{"formula": "alpha-quartz SiO2", "case": "Ce(Si) defect", "xc": "DD-RSH-CAM", "remark": "less sure for a partly filled d or f shell; the host's gap may be too wide; not checked against measurements", "transition level ε(0/1-) measured from the VBM [eV]": 6.87, "transition level ε(0/1-) measured down from the CBM [eV]": 4.05, "transition level ε(1-/3-) measured from the VBM [eV]": 10.41, "transition level ε(1-/3-) measured down from the CBM [eV]": 0.51}
{"formula": "clean (111) surface of rhodium", "case": "O atom (in C4H10AlO; bonded to C and Al, and to Rh of the surface) of reacted AlMe2(OiPr) (split into C4H10AlO (on Rh) and CH3 (on Rh)), surface concentration Γ = 1.01 nm⁻²", "xc": "RPBE ΔSCF on r2SCAN+rVV10 geometries", "remark": "its lab check passed, but had no case like this; other products may be lower", "BE(O 1s) relative to the Fermi edge with single-line experimental calibration [eV]": 530.92}
{"formula": "gadolinium-doped Hf0.5Zr0.5O2 in the polar Pca2_1 phase, Gd on 6.25% of cation sites with compensating V_O on 1.56% of O sites", "case": "polar-phase (111) in-plane lattice, ε_∥ = +1%, this phase in its lowest-energy epitaxial orientation, single quasirandom Hf15Zr15Gd2O63 supercell", "xc": "HSE06 on r2SCAN+rVV10 geometries", "remark": "not checked against measurements; 4f levels left out", "theoretical band gap (counting any defect levels) [eV]": 4.89}
{"formula": "clean TiN(100) surface", "case": "reaction [C4H10N]* + Ru(tmm)(CO)3 → [C4H10N]Ru(tmm)(CO)2* + CO (Ru(tmm)(CO)3 = tricarbonyl(trimethylenemethane)ruthenium) at a full inhibitor layer of butylamine (bound by BuNH2 → C4H10N* + ½ H2; 5.6 per nm²), less one molecule per cell,, supercell area 1.78 nm², p_gas = 10 Pa", "xc": "transition-state theory on r2SCAN+rVV10", "remark": "not checked against measurements; a higher saddle may lie on the way; a spectator ligand has slipped on or left its metal; an unconfirmed saddle; its electronic state is in doubt; the separated products may be too high; with estimated vibrations", "log10 of the net turnover frequency in s⁻¹ at 150 °C, neglecting competing reactions": -22.0, "log10 of the net turnover frequency in s⁻¹ at 250 °C, neglecting competing reactions": -18.4, "log10 of the net turnover frequency in s⁻¹ at 350 °C, neglecting competing reactions": -15.8}